According to MACE-MPA-0 (machine-learned potential), Mn1 N1 P1 V1 (Cc) (+1.6% biaxial strain in the (001) plane, other dimensions held) has an E_strained − E_unstrained of 4.658 meV/atom and an average of the two in-plane principal stresses (tension taken as positive) of 3.990 GPa.
According to PET-MAD-S 1.6 (machine-learned potential), Ga3AlO6 (Cm) (+3% biaxial strain in the (001) plane) has an E_strained − E_unstrained of 20.94 meV/atom and an average of the two in-plane principal stresses (tension taken as positive) of 10.60 GPa.
At the r²SCAN level, Bi2 Hf1 Sb4 Sr1 (P4/mmm) (+3% biaxial strain in the (001) plane) (remark: doubtful: it includes the strain energy of another functional's geometry) shows an E_strained − E_unstrained of -3.206 meV/atom.
According to PET-MAD-S 1.6 (machine-learned potential), rock-salt titanium nitride (Fm-3m) (+3% biaxial strain in the (001) plane) has an E_strained − E_unstrained of 29.24 meV/atom and an average of the two in-plane principal stresses (tension taken as positive) of 15.21 GPa.
At the GGA-PBEsol level, stannite-type Cu2HgGeS4 (+2.25% biaxial strain in the (001) plane, other dimensions held) shows an E_strained − E_unstrained of 10.10 meV/atom and an average of the two in-plane principal stresses (tension taken as positive) of 3.522 GPa.
According to SevenNet-l3i5 (machine-learned potential), Ba2ScTaO6 (P4/mmm) (+1.5% uniaxial strain along [100], other dimensions held) has an E_strained − E_unstrained of 2.803 meV/atom and a uniaxial stress (tension positive) of 4.029 GPa.
According to SevenNet-l3i5+D3(BJ) (machine-learned potential), S1 Se3 W2 (P3m1) (+1% uniaxial strain along [1-100]) has an E_strained − E_unstrained of 0.740 meV/atom and a uniaxial stress (tension positive) of 1.251 GPa.
According to PET-OMAD-S (machine-learned potential), Bi1 Pb1 (C2/m) (+1% uniaxial strain along [100]) (remark: doubtful: it relaxed to a cell whose proportions differ from the given one's by over 8%) has an E_strained − E_unstrained of 0.253 meV/atom and a uniaxial stress (tension positive) of 0.245 GPa.
According to SevenNet-l3i5 (machine-learned potential), Co1 Cu1 Ni1 (Imm2) (+1.2% shear strain between [010] and [100]) has an E_strained − E_unstrained of 0.675 meV/atom and a τ of 1.653 GPa.
According to PET-OMAD-S (machine-learned potential), HgBe3S2Se2 (Pmm2) (-1% biaxial strain in the (010) plane) has an E_strained − E_unstrained of 1.707 meV/atom and an average of the two in-plane principal stresses (tension taken as positive) of -1.554 GPa.
According to LDA, Se2S (C2) (-2% biaxial strain in the (001) plane) has an E_strained − E_unstrained of 2.669 meV/atom and an average of the two in-plane principal stresses (tension taken as positive) of -0.842 GPa.
According to GGA-PBE, cubic diamond (carbon) (-0.75% biaxial strain in the (111) plane) has an E_strained − E_unstrained of 2.637 meV/atom and an average of the two in-plane principal stresses (tension taken as positive) of -9.579 GPa.